Calculated properties

| Crystal | Symmetry | Case | Method | Remark | Result |
|---|---|---|---|---|---|
| trichromium silicide | Pm-3n, cubic | point defect Ge_Cr, 1-in-24 replacement | r2SCAN | - | substitution energy 1.97 eV |
| Pt₂Al₃ | P-3m1, trigonal | - | PBEsol | - | density of states N(E) averaged over approximately EF ± 0.2 eV 0.174 states/eV per atom |
| rock-salt SnTe | Fm-3m | P substituting for Sn, 1 in 16 | r2SCAN | doubtful: the cells may differ in a second way, such as a distortion that only some of them made, so their differences needn't come from the stated change | cell parameter a 6.385 Å; mean dopant–neighbour distance over the 6 closest atoms 3.217 Å; relative change in volume per atom 0.659 % |
| IrIn₂BiO₈ | Cmmm, orthorhombic | (010) surface plane, 10.4 Å thick | mBEEF | not the ground state | density of states N(E) averaged over approximately EF ± 0.2 eV 0.125 states/eV per atom; spin polarization ratio near the Fermi energy 18.78 %; largest atomic spin magnetic moment 1.064 Bohr magnetons |